DFT results

elementary step SiI₃CH₂CHCH₂* + * → CH₂CHCH₂* + SiI₃* on Si-terminated CoSi₂(111) | harmonic transition-state theory on rev-vdW-DF2 (remark: this method missed its lab check on barriers) | log10 of the forward rate constant in s⁻¹ (200 °C) 1.5 | log10 of the forward rate constant in s⁻¹ (300 °C) 3.6 | log10 of the forward rate constant in s⁻¹ (400 °C) 5.2 | log10 of the backward rate constant in s⁻¹ (300 °C, per site at unit coverages) -5.2 | log10 of the reaction probability per collision from the gas (300 °C) -8.4
SiHF* → SiH* + F* on Ni/Si-terminated NiSi(111) | harmonic transition-state theory on optB88-vdW//rev-vdW-DF2 (remark: the same calculation in rev-vdW-DF2 missed its lab check on barriers; the surface itself rearranges) | log10 of the forward rate constant in s⁻¹ (200 °C) 7.7 | log10 of the forward rate constant in s⁻¹ (300 °C) 8.5 | log10 of the forward rate constant in s⁻¹ (400 °C) 9.0 | log10 of the backward rate constant in s⁻¹ (300 °C, per site at unit coverages) 1.8
reaction Ti(CH3CH(CH3)O)3(NH3)* → Ti(CH3CH(CH3)OH)(CH3CH(CH3)O)2(NH2)* on N/Ti-terminated TiN(100) | harmonic transition-state theory on r2SCAN+rVV10//rev-vdW-DF2 (remark: the same calculation in rev-vdW-DF2 missed its lab check on barriers) | log10 of the forward rate constant in s⁻¹ (200 °C) 4.4 | log10 of the forward rate constant in s⁻¹ (300 °C) 5.8 | log10 of the forward rate constant in s⁻¹ (400 °C) 6.9 | log10 of the backward rate constant in s⁻¹ (300 °C) 10.4
reaction Al(N(CH3)2)2(EtCp)* → Al(N(CH3)2)(EtCp)* + N(CH3)2* on Al-terminated RuAl(100) | harmonic transition-state theory on RPBE//rev-vdW-DF2 | log10 of the forward rate constant in s⁻¹ (200 °C) 6.6 | log10 of the forward rate constant in s⁻¹ (300 °C) 7.8 | log10 of the forward rate constant in s⁻¹ (400 °C) 8.7 | log10 of the backward rate constant in s⁻¹ (300 °C, per site at unit coverages) 7.0 | log10 of the reaction probability per collision from the gas (300 °C) -6.0
scission of surface-bound CH₂CO into surface-bound CH₂ and CO on Mo(111) | harmonic transition-state theory on r2SCAN+rVV10//rev-vdW-DF2 (remark: the same calculation in rev-vdW-DF2 missed its lab check on barriers) | log10 of the forward rate constant in s⁻¹ (200 °C) 8.3 | log10 of the forward rate constant in s⁻¹ (300 °C) 9.1 | log10 of the forward rate constant in s⁻¹ (400 °C) 9.7 | log10 of the backward rate constant in s⁻¹ (300 °C, per site at unit coverages) 7.9 | log10 of the reaction probability per collision from the gas (300 °C) 0.0
the reaction N2H4* → NH2NH* + H* on Ru(0001) precovered with 9.8 NH per nm², 1.02 nm² cell | harmonic transition-state theory on RPBE//rev-vdW-DF2 (remark: the layer rearranges into a higher form than its reference, and a lower one may exist; the reactant is unbound in this method, so this means little) | log10 of the forward rate constant in s⁻¹ (200 °C) 3.5 | log10 of the forward rate constant in s⁻¹ (300 °C) 5.2 | log10 of the forward rate constant in s⁻¹ (400 °C) 6.4
the reaction O2* → 2 O* on Rh(111) precovered with 6.0 CO per nm², 1.01 nm² cell | harmonic transition-state theory on rev-vdW-DF2 (remark: this method missed its lab check on clean surfaces' barriers) | log10 of the forward rate constant in s⁻¹ (200 °C) 11.3 | log10 of the forward rate constant in s⁻¹ (300 °C) 11.6 | log10 of the forward rate constant in s⁻¹ (400 °C) 11.8 | log10 of the backward rate constant in s⁻¹ (300 °C, per site at unit coverages) -8.3
*AlH₃F → *AlH₂F + *H over W(110) | harmonic transition-state theory on RPBE//rev-vdW-DF2 | log10 of the forward rate constant in s⁻¹ (200 °C) 12.7 | log10 of the forward rate constant in s⁻¹ (300 °C) 12.8 | log10 of the forward rate constant in s⁻¹ (400 °C) 12.8 | log10 of the backward rate constant in s⁻¹ (300 °C, per site at unit coverages) 10.4
the reaction CC(O)O* → CCO* + O* on Cu(111) | harmonic transition-state theory on RPBE//rev-vdW-DF2 | log10 of the forward rate constant in s⁻¹ (200 °C) 7.6 | log10 of the forward rate constant in s⁻¹ (300 °C) 8.5 | log10 of the forward rate constant in s⁻¹ (400 °C) 9.2 | log10 of the backward rate constant in s⁻¹ (300 °C, per site at unit coverages) 1.5
surface reaction Al(C₂H₅)₃* + Ti(CH₃)Cl₃* → Al(C₂H₅)₃Cl* + Ti(CH₃)Cl₂* on the Al-terminated γ-TiAl(110) surface | harmonic transition-state theory on r2SCAN+rVV10//rev-vdW-DF2 (remark: the same calculation in rev-vdW-DF2 missed its lab check on barriers; the saddle is only one stage's, and another may be higher; DFT didn't follow the whole path; the slab's lower magnetic state isn't used) | log10 of the forward rate constant in s⁻¹ (200 °C, per site at unit coverages) 4.1 | log10 of the forward rate constant in s⁻¹ (300 °C, per site at unit coverages) 6.0 | log10 of the forward rate constant in s⁻¹ (400 °C, per site at unit coverages) 7.3
decomposition of adsorbed Ta(CH₃C(CH₂)CH₃)F₄ into adsorbed TaF₄ and adsorbed CH₃C(CH₂)CH₃ on the Al-terminated (110) surface of Al₃Ta | harmonic transition-state theory on rev-vdW-DF2 (remark: this method missed its lab check on barriers; the barrier may be too low, as DFT didn't follow the whole path) | log10 of the forward rate constant in s⁻¹ (200 °C) 4.5 | log10 of the forward rate constant in s⁻¹ (300 °C) 6.0 | log10 of the forward rate constant in s⁻¹ (400 °C) 7.1 | log10 of the backward rate constant in s⁻¹ (300 °C, per site at unit coverages) 4.4
elementary step SiI₃N(CH₃)₂* + * → SiI₂N(CH₃)₂* + I* on TaSi₂(10-12) with Si termination | harmonic transition-state theory on r2SCAN+rVV10//rev-vdW-DF2 (remark: the same calculation in rev-vdW-DF2 missed its lab check on barriers) | log10 of the forward rate constant in s⁻¹ (200 °C) 9.8 | log10 of the forward rate constant in s⁻¹ (300 °C) 10.2 | log10 of the forward rate constant in s⁻¹ (400 °C) 10.4 | log10 of the reaction probability per collision from the gas (300 °C) -0.9